Compound & Symmetry & System & Method & Lattice constant a [Å] & Lattice constant c [Å] & Mean distance from the doped site to its 4 nearest neighbours [Å] & Change in volume per atom [%] \\
\hline
In₂Al₂SbAs₃ & R3m & Hg_Al defect (next to 1 As and 3 Sb), 1 in 8 & DFT-PBEsol & 4.241 & 42.14 & 2.701 & 0.824 \\